Simulation summary

When the Si recoil in silicon (Fd-3m, no. 227) (primary knock-on atom with 4 bonds to Si, given 20.6 eV of kinetic energy along [0.72 1 0.27], 24° from head-on with a bonded neighbor, aimed 1.0 Å wide of the Si atom 2.1 Å ahead, one 144-atom simulation at 0 K) is calculated with r²SCAN molecular dynamics, the distance between the recoiling atom and its original site 3.82 fs into the recoil is 0.45 Å, the distance between the recoiling atom and its original site 4.81 fs into the recoil is 0.56 Å, the distance between the recoiling atom and its original site 8.03 fs into the recoil is 0.89 Å, the distance between the recoiling atom and its original site 12.13 fs into the recoil is 1.19 Å, the distance between the recoiling atom and its original site 16.86 fs into the recoil is 1.46 Å and the distance between the recoiling atom and its original site 24.34 fs into the recoil is 1.84 Å.

We ran r²SCAN molecular dynamics on the N recoil in silicon nitride (prototype: β-Si$_{3}$N$_{4}$, PKA site: on 3-fold axis, CN = 3 (Si), cell: 182 atoms, T = 0 K, PKA direction: [-0.17 -0.01 0.19 -1], angle to PKA→bonded neighbor vector: 70°, impact parameter b = 1.2 Å for N 3.8 Å ahead, E$_{PKA}$ = 15.7 eV, one trajectory) and found that its distance between the recoiling atom and its original site 2.29 fs into the recoil is 0.33 Å, its distance between the recoiling atom and its original site 3.83 fs into the recoil is 0.55 Å, its distance between the recoiling atom and its original site 5.4 fs into the recoil is 0.75 Å, its distance between the recoiling atom and its original site 7.89 fs into the recoil is 1.05 Å, its distance between the recoiling atom and its original site 11.66 fs into the recoil is 1.42 Å and its distance between the recoiling atom and its original site 18.05 fs into the recoil is 1.80 Å.